Calculated properties

gaseous RhMeCl⁺ (triplet, cation of: chloro(methyl)rhodium) was studied in PBE0-D3(BJ)//ωB97X-D3(BJ) (remark: the singlet is spin-contaminated, so the true gap is probably about twice this), where its Eel(S = 0) − Eel(S = 1) equals 0.27 eV.

An In atom (bonded to 5 O; 3.89 Å from the defect) at an O vacancy (charge +2; the missing O was bonded to 2 In and 1 Ga; nearest metals Ga at 2.1 Å, In at 2.5 Å, In at 2.5 Å, Ga at 2.6 Å and Ga at 3.3 Å) in amorphous InGaZnO4 was studied in LAK on r2SCAN geometries (remark: such values missed their lab check, which had only other elements; a learned potential made the glass), where its C_Q (e²qQ/h) of ¹¹⁵In equals -79 MHz.

Within transition-state theory on r2SCAN+rVV10, the reaction Si-H* + MoO2Cl2 → Si-Cl* + MoHO2Cl on hydrogen-terminated 4H-SiC(0001) surface with one H bonded to each topmost Si (0.98 nm² cell, gas at 10 Pa) (remark: this method missed its lab check on sticking probabilities; on the hexagonally stacked one of this polytype's two terraces; with estimated vibrations) is found to have a log₁₀ of the Arrhenius prefactor for the surface reaction starting from the adsorbed state, in s⁻¹, at 250 °C of 11.6 and a lg(k/s⁻¹) for the reaction starting from the adsorbed state, 250 °C of -3.7.

Within rev-vdW-DF2, the reaction SiH2Cl* → SiHCl* + H* on Si-terminated ZrSi2(021) (axes c < a < b) (remark: not checked against measurements) is found to have a reaction energy relative to isolated adsorbed species, without coadsorbate interactions of -0.28 eV.

the gas-phase dissociative ionization e⁻ + CuCl(vtms) → CuCl + SiMe3(vinyl)⁺ + 2 e⁻ (vtms: vinyltrimethylsilane) was studied in ωB97M-V//ωB97X-D3(BJ) (remark: not checked against measurements), where its thermochemical threshold Eth(0 K) equals 10.83 eV.

A Si atom (bonded to 1 H at 1.75 Å and 3 C at 1.82 to 1.86 Å; bonded to the added H; 6.0 Å into the 4H-SiC from the interface at the Si face (0001) of 4H-SiC) at interstitial H (charge +1; 4.5 Å into the 4H-SiC from the interface at the Si face (0001) of 4H-SiC) in a stack of nitrided SiO2 layer on the basal faces of 4H-SiC was studied in r2SCAN ΔSCF on HSE06 geometries (remark: atoms' shifts narrowly missed their lab check; one small model of the interface; the frozen core made Si's shifts 12% too large in test molecules), where its change in the same atom's Si 2p binding energy on introducing the defect equals 1.07 eV.

Within DD-RSH-CAM, an As interstitial in baddeleyite (ZrO2) (remark: a lower state may be missing; this method missed its lab check) is found to have an ε(3+/+) − Ev of 3.95 eV, an Ec − ε(3+/+) of 2.34 eV, an ε(+/-) − Ev of 4.81 eV, an Ec − ε(+/-) of 1.48 eV, an ε(-/3-) − Ev of 4.99 eV and an Ec − ε(-/3-) of 1.30 eV.

Within a collision-limit estimate on ωB97M-V//PBE0-D3(BJ), the gas-phase reaction AsHMe2 → AsMe2 + H (remark: not checked against measurements) is found to have an upper-limit estimate of log10(k∞ / s⁻¹) at T = 200 °C of -16.5, an upper-limit estimate of log10(k∞ / s⁻¹) at T = 300 °C of -10.7 and an upper-limit estimate of log10(k∞ / s⁻¹) at T = 400 °C of -6.6.

dissociative electron ionisation of an isolated CrBr2 molecule into CrBr⁺, atomic bromine and 2 outgoing electrons was studied in r2SCAN-D4//ωB97X-D3(BJ) (remark: not checked against measurements; an electronic state is unsure), where its thermochemical threshold Eth(0 K) equals 11.51 eV.

the reaction Co(Cp)* → Co(cyclo[CCHCHCHCH])* + H* on Co(0001) was studied in RPBE//rev-vdW-DF2, where its activation energy from the adsorbed reactant equals 1.60 eV.

CH adspecies on the Si termination of tetragonal MoSi2(112) was studied in rev-vdW-DF2 (remark: the surface itself rearranges), where its d(C_ads–Si_surf), shortest equals 1.82 Å, its d(C_ads–Mo_surf), shortest equals 2.32 Å and its C-H bond length of the adsorbed species equals 1.09 Å.

Within r2SCAN+rVV10, polar orthorhombic Hf0.5Zr0.5O2 (space group 29) with cation-site Ca at 3.12% and compensating O vacancies on 1.56% of the O sublattice (clamped to the polar phase's (111) plane at +2% biaxial strain, in its own lowest orientation, one quasi-random Zr16Hf15CaO63 cell) (remark: not checked against measurements) is found to have a smallest of the three pseudocubic lattice parameters of 5.089 Å, an intermediate pseudocubic lattice parameter of 5.114 Å and a length of the longest pseudocubic cell edge of 5.296 Å.

Ti(CH3CH(CH3)O)3(CH3C(CH3)O) adsorbed on Al-terminated Al3Ti(110) was studied in RPBE//rev-vdW-DF2 (remark: the same calculation in rev-vdW-DF2 missed its lab check), where its formation energy ΔEf with respect to solid titanium and gaseous CH4, H2O and H2 equals 7.16 eV.

Within TASK on r2SCAN geometries, Se-substituted InAs (F-43m, 1.56% Se occupancy on the As site, 2.8×10²⁰ cm⁻³) (periodic array of neutral dopants, at the undoped r2SCAN+rVV10 lattice, no spin-orbit coupling) (remark: not checked against measurements) is found to have a number of conduction-band electrons per donor of 1.

perovskite (SrTiO3)_8 containing 4 Sr-site La and 4 Ti-site Al (one quasi-random cell, stress-free) was studied in HSE06 on r2SCAN+rVV10 geometries (remark: not checked against measurements), where its formation energy relative to 0.5 perovskite SrTiO3 + 0.5 perovskite LaAlO3 equals 63.1 meV per formula unit.

Within ωB97X-D3(BJ), an intermediate of the gas-phase protolysis Pt(MeCp)(CH3)3 + HI → Pt(MeCp)(CH3)2I + CH4 (singlet, whose only reacting bonds are the old Pt-C and the new H-C) is found to have a Pt–C distance (bond broken in the reaction) of 2.51 Å, a Mayer bond order of the Pt–C bond broken in the reaction of 0.36, a H–I distance (bond broken in the reaction) of 2.76 Å, a Mayer bond order of the H–I bond broken in the reaction of 0.13, a r_Pt–I (bond formed during the reaction) of 3.85 Å and a Mayer bond order of the Pt–I bond formed in the reaction of 0.15.

Within r2SCAN+rVV10 on rescaled rev-vdW-DF2 geometries, subsurface interstitial Cl under the Si-terminated CoSi2(111) surface (2.0 Cl atoms/nm², most stable site up to 2.58 Å deep) (remark: the same calculation in rev-vdW-DF2 missed its lab check on pure metals; the thin clean slab is slightly more stable with its upper planes slid; metastable, as a structure with a displaced host atom lies over 1 eV lower) is found to have an E_abs of Cl (gas ref. HCl − 0.5 H2, exothermic negative) of 5.80 eV and an energy relative to adsorbed Cl of 6.80 eV.

Within one-shot HSE06 on r2SCAN+rVV10 orbitals and geometries, an unsupported 6-cation-layer HfO2 (010) slab cleaved from the monoclinic P21/c phase (with 1 × (3 O replaced by 2 N) on each face per 26 Å² cell) (remark: not checked against measurements) is found to have a surface energy per unit area (mean of both faces, relative to the crystal and free NH3 and H2O at 0 K) of 4.84 J m⁻², a formation energy relative to bulk monoclinic P21/c and gas-phase NH3 and H2O at 0 K of 1327.3 meV per cation, a reaction energy per 3 O replaced by 2 N in the bare film, consuming NH3 and releasing H2O (negative if favorable) of 5.608 eV and an IE shift vs. bare film (from bulk Ev, avg. of both faces) of 0.01 eV.

AlCl3 adsorbed on Mo(321) was studied in RPBE//rev-vdW-DF2 (remark: the same calculation in rev-vdW-DF2 missed its lab check; some starts fell apart, so it may be short-lived), where its ΔE_ads (negative for stable adsorption) equals -2.23 eV and its E_form (ref. Al(s), HCl(g), H2(g)) equals -5.12 eV.

Zn(C2H5)* + RuCl4* → Zn(C2H5)Cl* + RuCl3* on Ru(0001) was studied in harmonic transition-state theory on optB88-vdW//rev-vdW-DF2 (remark: the same calculation in rev-vdW-DF2 missed its lab check on barriers; DFT didn't follow the whole path; a reactant or product has no intact minimum), where its log10 of the forward rate constant in site⁻¹ s⁻¹ at 200 °C and unit coverages equals -16.2, its log10 of the forward rate constant in site⁻¹ s⁻¹ at 300 °C and unit coverages equals -11.0 and its log10 of the forward rate constant in site⁻¹ s⁻¹ at 400 °C and unit coverages equals -7.4.

polar orthorhombic (Pca21) Hf0.5Zr0.5O2 with Sn on 12.5% of the cation sites (stress-free, one quasi-random Hf14Zr14Sn4O64 cell, uniform polarization reversal with oxygen crossing the cation planes, through Pbcm) was studied in r2SCAN+rVV10 (remark: not checked against measurements), where its activation barrier for ferroelectric switching equals 147.0 meV per formula unit, its total energy change on polarization reversal with the dopant configuration frozen equals 0.9 meV per formula unit and its Psp (half the switching charge along c) equals 71.0 μC cm⁻².

A Pt-on-Si substitution in alpha-quartz SiO2 (net spin 1 μB at charge -3 and 0 μB at charge -4) was studied in DD-r2SCAN (remark: one charge is never the lowest (negative U); an unsure charge correction), where its ε(3-/4-) − Ev equals 8.96 eV and its Ec − ε(3-/4-) equals 1.62 eV.

Within scalar-relativistic LDA, the Cd + Bi system (two neutral atoms in free space) (lowest electronic state found, relative to the separate atoms) (remark: not checked against measurements; lacks spin-orbit coupling, which matters here) is found to have a two-body interaction energy at 1.2 Å separation of 142.7 eV, a two-body interaction energy at 1.3 Å separation of 92.53 eV, a two-body interaction energy at 1.4 Å separation of 59.87 eV, a two-body interaction energy at 1.5 Å separation of 38.81 eV, a two-body interaction energy at 1.6 Å separation of 25.12 eV and a two-body interaction energy at 1.8 Å separation of 10.25 eV.

the GeH2(GeH3)-GeH3 + HCl reaction in water (Ge-Ge cleavage, Ge cluster model) (3 further explicit waters, etchant at 1 mol/L, its parts already together, direct path with no adduct) was studied in ωB97M-V/SMD//B3LYP-D4 (remark: this method missed its lab check), where its Gibbs energy change ΔG for forming the prereaction complex from the separated reactants at 25 °C equals 26.5 kJ/mol, its ΔG‡ relative to separated reactants (Ge-Cl forming, Ge-Ge breaking, 2 H transfers, 25 °C) equals 141.7 kJ/mol and its relative free energy of the product complex (PC) at 25 °C, with the sum of the isolated reactants set to zero equals 11.6 kJ/mol.